| Formula | Symmetry | Case | Method | Average DOS within approximately ±0.4 eV of the Fermi level [states/eV per atom] |
|---|---|---|---|---|
| Bi4Se2S | R-3m | neutral Se antisite on the Bi site (Se_Bi) (6-fold site), 28-atom cell | vdW-DF2 | 0.203 |